[r2SCAN] rhombohedral thallium indium diselenide (TlInSe₂) (R-3m, rhombohedral), temperature: 600, carriers: electrons, doping: 19: Fröhlich scattering fraction for electrons in the impurity-free crystal at 600 K = 89 %, deformation potential constant E_1 for electrons = 1.8 eV, electronic relative permittivity ε_el provided to AMSET = 11.0
[r2SCAN] NaInSe2 (R-3m), temperature: 600, carriers: electrons, doping: 19: Fröhlich scattering fraction for electrons in the impurity-free crystal at 600 K = 96 %, deformation potential constant E_1 for electrons = 1.3 eV, electronic relative permittivity ε_el provided to AMSET = 6.5